Computed values

Formula & Symmetry & Case & Theory & ΔE relative to the Cmc21 configuration [meV atom⁻¹] \\
\hline
AlTaO4 & Cm & Cm order with 50% unlike pairs & GGA-PBEsol & -30.24 \\